Simulation summary

Q: What does AM05 give for a Bi-for-Ge substitution (BiGe) in GeSY [I4/mmm] (1 of 10 replaced) (remark: doubtful: it includes the strain energy of another functional's geometry)?
A: The substitution energy E_sub is 0.01 eV.